| crystal | symmetry | case | method | remark | result | measured |
|---|---|---|---|---|---|---|
| Al4SnSb | P4/mmm, no. 123 | - | DFT (PBEsol) | - | bulk modulus 59 GPa | - |
| O | Cmcm | - | r2SCAN+D3(BJ) | - | lattice constant c 3.002 Å; density 2.297 g/cm³ | O2 (solid): density = 1.33 g/cm³ (55 K, from structural data) |
| Na2BaSrAs2 | P-4m2, no. 115 | - | HISS | - | theoretical band gap 1.76 eV | - |
| Hg2CuTi-type Ti2CoSi | - | at the lattice parameters of Ti2CoGa | WC | - | density of states within about 0.2 eV of the Fermi level 0.341 states/eV per atom; mean Fermi velocity 1.289 10⁵ m/s; spin polarisation near the Fermi level 58.84 %; largest spin moment on one atom 1.301 μB | - |
| Sn3Se4 | Pbam, no. 55 | - | PET-MAD-S 1.6 (machine-learned potential) | doubtful: it relaxed to a cell whose proportions differ from the given one's by over 8% | lowest optical phonon at the zone centre (negative if imaginary) 24.37 cm⁻¹ | - |
| RbIF6 | R-3, no. 148 | - | DFT (PBEsol) | - | static dielectric constant 8.0 | - |
| Sr2BiNbO6 | C2/m, no. 12 | - | MACE-MPA-0 (machine-learned potential) | without LO-TO splitting | highest zone-center phonon frequency 687 cm-1 | - |
| BaIrSnO6 | P312, no. 149 | - | DFT (PBEsol) | not the ground state | density of states within about 0.2 eV of the Fermi level 0.432 states/eV per atom; spin polarisation near the Fermi level 45.76 %; shear modulus (Hill average) 33.83 GPa; Young's modulus (Hill average) 89.98 GPa; elastic constant C11 176.9 GPa; elastic constant C12 99.82 GPa | - |
| gallium arsenate (GaAsO4) | F-43m, no. 216 | - | HSE06 hybrid DFT | - | theoretical band gap 4.99 eV | - |
| Mg5S4Se | C2/m, no. 12 | - | DFT (PBEsol) | without LO-TO splitting | highest zone-center phonon frequency 313 cm-1 | - |
| CF5NS2 | P-1 | at 1 GPa | MACE-MPA-0+D3(BJ) (machine-learned potential) | without LO-TO splitting | highest zone-center phonon frequency 1914 cm-1 | - |
| RbPtO6I | P312, no. 149 | (11-20) in-plane biaxial strain of +1.6%, no out-of-plane cell relaxation | DFT (PBEsol) | - | lowest optical phonon at the zone centre (negative if imaginary) 59.39 cm⁻¹; mean electronic relative permittivity 4.175; long-wavelength refractive index (mean over directions) 2.043 | - |
| HgZn3SeTe3 | R3m, no. 160 | at 1 GPa | r2SCAN+D3(BJ) | - | theoretical smallest direct gap 0.287 eV | - |
| BeZn2S3 | Imm2 | at 3 GPa | r2SCAN meta-GGA | - | lowest optical phonon at the zone centre (negative if imaginary) 92.75 cm⁻¹; mean electronic relative permittivity 5.324; long-wavelength refractive index (mean over directions) 2.307 | - |
| AgIrS2 | R3m | - | DFT (PBEsol) | - | volume 17.0 Å³/atom | - |
| Au2AlGaS4 | I-4, no. 82 | - | WC | - | volume 21.0 Å³/atom | - |